At the HSE06-D3(BJ)//r2SCAN+rVV10 level, the reaction [C2H5O]* + Mo(cht)(CO)3 → [C2H5O]Mo(cht)(CO)2* + CO (Mo(cht)(CO)3 = tricarbonyl(cycloheptatriene)molybdenum) at a full inhibitor layer of ethanol (bound by EtOH + OH* → C2H5O* + H2O; 5.4 per nm²), less one molecule per cell, on OH-terminated amorphous Al2O3 (7.2 OH nm⁻²) (slab cell with a surface area of 1.11 nm²) (remark: not checked against measurements; a spectator ligand has slipped on or left its metal; from a constrained structure, not a true saddle; one patch of a glass that a learned potential made; the slab has a lower form) shows a transition-state energy relative to the separated reactants of 0.39 eV and an activation energy from the adsorbed state of 1.34 eV.
According to r2SCAN+rVV10, the reaction Hf(NMe2)4 → Hf(NMe2)3* + NMe2* (Hf(NMe2)4 = tetrakis(dimethylamido)hafnium) at a full inhibitor layer of butylamine (bound by BuNH2 → C4H10N* + ½ H2; 6.1 per nm²) on bare W(110) (1.48 nm² cell) (remark: not checked against measurements; a surface atom is drawn up, over an unknown barrier; from a constrained structure, not a true saddle) has a transition-state energy relative to the separated reactants of 8.96 eV, an activation energy from the adsorbed state of 9.56 eV and a transition-state energy difference between the inhibited and uninhibited surfaces (inhibited − uninhibited, each at its best site) of 12.54 eV.
At the optB88-vdW//r2SCAN+rVV10 level, the reaction O-H* + Hf(NMe2)4 → O-Hf(NMe2)3* + HNMe2 (Hf(NMe2)4 = tetrakis(dimethylamido)hafnium) at a full inhibitor layer of butyl(dimethylamino)dimethylsilane (bound by SiMe2(nBu)(NMe2) + H* → SiC6H15* + C2H7N; 2.1 per nm²) on OH-terminated amorphous SiO2 (4.1 OH nm⁻²) (slab cell with a surface area of 1.45 nm²) (remark: not checked against measurements; from a constrained structure, not a true saddle; one patch of a glass that a learned potential made; the slab has a lower form; the true top may be higher) shows a transition-state energy relative to the separated reactants of -0.07 eV and an activation energy from the adsorbed state of 1.10 eV.
At the PBE0-D3(BJ) on r2SCAN+rVV10 geometries level, the reaction Si-N + H2O → Si-OH + H-N of one molecule with one Si-N bond in amorphous SiN:H containing 20 at.% hydrogen (modeled as Si44N62H26) (arithmetic mean across 3 typical bonds) (remark: barely checked against measurements; the glass is a bond-switching model; probably about 0.2 eV too low, to judge by coupled cluster on molecules; many such bonds gave no path; at some sites the attacked bond doesn't fully break; at some sites it includes a lasting rearrangement of the glass) shows an E_TS (vs. free gas + empty glass) of 1.87 eV.